{"compound": "RbSc2Cl7", "space_group": "Cmmm", "method": "PET-MAD-S 1.6 (machine-learned potential)", "remark": "without LO-TO splitting", "highest optical phonon frequency at Γ [cm⁻¹]": 301}